When a neutral manganese vacancy in Na2MnCl4 (space group Pbam, no. 55) (28 atoms per supercell) is calculated with PBEsol, the average outward breathing displacement of the defect's nearest neighbours is 0.165 Å and the maximum host-atom displacement is 0.316 Å.

When a neutral carbon vacancy in ScTaInC (space group P-6m2, no. 187) (32 atoms per supercell) is calculated with PBE, the average outward breathing displacement of the defect's nearest neighbours is 0.046 Å and the maximum host-atom displacement is 0.047 Å.